Gd3Ir7B2 (R-3m) was studied in r²SCAN, where its rigidity modulus equals 84 GPa and its tensile modulus equals 225 GPa.

Within r²SCAN, Fe2(SO4)3 (R-3) is found to have a magnetic moment of 0.00 μB/atom.

Cs3MgBr4Cl (I4/mcm) was studied in HSE, where its calculated smallest valence-to-conduction band separation at the same k-point equals 5.51 eV.

Within r²SCAN, Re3OsN (P-6m2) is found to have a rigidity modulus of 229 GPa and a tensile modulus of 580 GPa.

Within GGA-PBEsol, NaLi2As (Fm-3m) is found to have a degree of compensation of positive thermal expansion by NTE modes at room temperature, calculated with PBEsol of 0.0 %.

Within r²SCAN, PSOF7 (P1) is found to have a formation energy per atom of -2.31 eV/atom.

RbPaSe3 (Pnma) was studied in HSE, where its calculated smallest valence-to-conduction band separation at the same k-point equals 2.29 eV.

KMgAlH6 (I4/mmm) was studied in GGA-PBEsol, where its formation energy per atom equals -0.16 eV/atom.

Within r²SCAN, ThPa2U (I4/mmm) is found to have a formation energy per atom of 0.17 eV/atom.

NaMoSbO6 (P2_1) was studied in the learned potential PET-MAD, at its own relaxed structure and not DFT's, where its relaxed volume (MLIP only) equals 12.04 Å³/atom, its E_form (relaxed and evaluated with an ML potential) equals -1.833 eV/atom and its energy above hull (E_hull) from relaxation with only a machine learning interatomic potential equals 71 meV atom⁻¹.

LiYb2Pb (Fm-3m) was studied in r²SCAN, where its rigidity modulus equals 20.9 GPa and its tensile modulus equals 53 GPa.

Within r²SCAN, palladium(II,IV) fluoride (R-3c) is found to have a ρ of 5.27 g/cm^3, a formation energy ΔEcp relative to the most competing phases of 19 meV atom⁻¹, an atomization energy per atom of 3.15 eV/atom and a DOS(EF) of 0.07 per eV per atom.

Within r2SCAN+D4, B2P6S12 (P-1) is found to have a formation energy per atom of -0.20 eV/atom.

Within r²SCAN, Cs2ZnF4 (Cmcm) is found to have a ρ of 4.04 g/cm^3, a formation energy ΔEcp relative to the most competing phases of 64 meV atom⁻¹ and an atomization energy per atom of 3.68 eV/atom.

bismuth nickelate (R3) was studied in r²SCAN, where its volume per atom equals 11.4 Å³/atom.

FeZrTe (F-43m) was studied in r2SCAN+rVV10, where its magnetic moment equals 0.00 μB/atom.

SbOCl3 (I-43m) was studied in r2SCAN+D4, where its magnetic moment equals 0.00 μB/atom.

MgCoGa2 (P-42_1m) was studied in GGA-PBE, where its formation energy per atom equals -0.24 eV/atom.

BeTi2O4 (F-43m) was studied in GGA-PBE, where its volume per atom equals 9.4 Å³/atom.

CsHgP (P63/mmc) was studied in r2SCAN+rVV10, where its ρ equals 6.34 g/cm^3, its formation energy ΔEcp relative to the most competing phases equals 72 meV atom⁻¹, its atomization energy per atom equals 2.08 eV/atom and its DOS(EF) equals 0.02 per eV per atom.

Within HSE, CaGeP2 (I-42d) is found to have a formation energy per atom of -0.59 eV/atom.

copper aluminate (I4_1/amd) was studied in r²SCAN, where its magnetic moment equals 0.00 μB/atom.

BaPb2F6 (Pnma) was studied in HSEsol, where its calculated smallest valence-to-conduction band separation at the same k-point equals 5.84 eV, its calculated Eg^SOC equals 5.20 eV, its ρ equals 7.56 g/cm^3 and its formation energy ΔEcp relative to the most competing phases equals 23 meV atom⁻¹.

Within r2SCAN+U, CrUO6 (I-4) is found to have a formation energy per atom of -2.37 eV/atom.